Formula & Symmetry & System & Theory & Remark & Result \\
\hline
NaLiBe$_{2}$As$_{2}$ & P$\bar{3}$m1, no. 164 & (11$\bar{2}$0) face, film thickness 5.7 Å & r2SCAN & - & electron affinity 3.19 eV \\
ScRuNiSi$_{2}$ & I$\bar{4}$m2, no. 119 & - & SevenNet-0 (machine-learned potential) & - & bulk modulus B$_{0}$ 149 GPa \\
Na$_{2}$TaNbO$_{6}$ & R3, no. 146 & - & r2SCAN & - & mass density 5.807 g/cm³; length of lattice vector a 5.485 Å; c lattice constant 13.69 Å; average nearest-neighbor distance around Ta (CN = 6) 1.990 Å; average nearest-neighbor distance around Nb (CN = 6) 1.993 Å \\
RuCo$_{2}$PtAl$_{4}$ & R$\bar{3}$m, no. 166 & neutral ruthenium antisite on the platinum site (RuPt), simulation box of 32 atoms & HSE06 & - & D(E) averaged from about 0.4 eV below to about 0.4 eV above E$_{F}$ 0.124 states/eV per atom \\
KCuTe & - & (11$\bar{2}$0) thin film, ca. 11 Å thick, in the ordered crystal's own setting, outermost K sites occupied by Na & r2SCAN & - & electron affinity 2.95 eV \\
In$_{2}$GaAl$_{2}$As$_{5}$ & Imm2, no. 44 & (010) face, film thickness 4.1 Å & LDA & doubtful: it includes the strain energy of another functional's geometry & E$_{surf}$ 0.66 J m-2 \\
LuPd2Si2 & I4/mmm & neutral Pd vacancy, 25-atom cell, from the pure elements & HSE06 & doubtful: it includes the strain energy of another functional's geometry & formation energy 2.22 eV \\
Ba$_{5}$Sr$_{4}$ & I4/mmm, no. 139 & - & r2SCAN & - & D(E) averaged from about 0.4 eV below to about 0.4 eV above E$_{F}$ 1.418 states/eV per atom \\
InGa$_{6}$As$_{7}$ & R3, no. 146 & neutral copper interstitial defect ($\mathrm{Cu_{i}}$), pure-element reservoirs, 28-atom supercell & LDA & doubtful: it includes the strain energy of another functional's geometry & formation energy 1.71 eV \\
Cu$_{2}$CdGeS$_{3}$Te & Cm, no. 8 & - & HSE06 & - & calculated direct gap E$_{g}$,dir 1.265 eV \\
SrRuP2O8 & C2/m & N substituting for O (site 1 of 3), 3.12% N & HSE06 & - & calculated max. energy gap near E$_{F}$ 2.024 eV; calculated E$_{LUMO}$ − E$_{HOMO}$ 2.024 eV; M$_{tot}$ per cell 7 μB; largest local magnetic moment (spin contribution) 1.294 μB \\
NbMoN$_{2}$ & Pmma, no. 51 & neutral vacancy on the molybdenum sublattice (VMo), simulation box of 32 atoms & r2SCAN+D3(BJ) & - & D(E) averaged from about 0.4 eV below to about 0.4 eV above E$_{F}$ 0.369 states/eV per atom \\
TaNiSi & P$\bar{6}$2m, no. 189 & - & HLE17 & - & D(E) averaged from about 0.4 eV below to about 0.4 eV above E$_{F}$ 0.689 states/eV per atom \\
Pd3NiGe4 & Pm & Sn substituting for Ge (next to 2 Ge, 2 Ni and 4 Pd), 1 in 16 & r2SCAN & - & length of lattice vector a 5.740 Å; b 3.526 Å; c lattice constant 6.190 Å; average bond length at the dopant site (8 nearest neighbors) 2.720 Å; ΔV$_{atom}$/V$_{atom}$ 1.379 % \\
Sc$_{2}$Ni$_{6}$Si & P$\bar{3}$m1, no. 164 & (0001) face, film thickness 21.2 Å & PBEsol & - & work function φ 4.73 eV \\
Ge$_{4}$SeTe$_{3}$ & Cm, no. 8 & neutral vacancy on the tellurium sublattice (VTe) (site 1 of 3), simulation box of 32 atoms & HSE06 & - & calculated max. energy gap near E$_{F}$ 0.516 eV; calculated E$_{LUMO}$ − E$_{HOMO}$ 0.516 eV \\
YNi$_{2}$Zn$_{3}$ & P6/mmm, no. 191 & substitutional hafnium on the yttrium site (HfY), substituted fraction x = 1/6 & PBEsol & - & D(E) averaged from about 0.4 eV below to about 0.4 eV above E$_{F}$ 0.596 states/eV per atom \\
Cu$_{2}$InAlTe$_{4}$ & I$\bar{4}$, no. 82 & (100) face, film thickness 6.1 Å & r2SCAN & - & valence band maximum below the vacuum level 4.98 eV \\
Ca$_{3}$Pd$_{2}$Sn$_{3}$ & P$\bar{1}$, no. 2 & - & PBEsol & - & D(E) averaged from about 0.4 eV below to about 0.4 eV above E$_{F}$ 0.404 states/eV per atom \\
Ba2CdPoO6 & Fm-3m & F substituting for O, 1 in 24 & HSE06 & doubtful & energy of substitution -1.86 eV \\
Al3GaAs3Sb & Cm & - & r2SCAN & - & V/N 24.4 A^3/atom \\
CaGa$_{2}$Al$_{2}$ & P4/nmm, no. 129 & (100) face, film thickness 4.3 Å & HSE06 & doubtful: it includes the strain energy of another functional's geometry & E$_{surf}$ 0.84 J m-2 \\
Na$_{3}$NbSe$_{4}$ & I$\bar{4}$3m, no. 217 & - & PBEsol & - & formation energy -0.92 eV per atom \\
AuSnAs & P3m1, no. 156 & (11$\bar{2}$0) face, film thickness 3.9 Å & HSE06 & - & D(E) averaged from about 0.2 eV below to about 0.2 eV above E$_{F}$ 0.531 states/eV per atom \\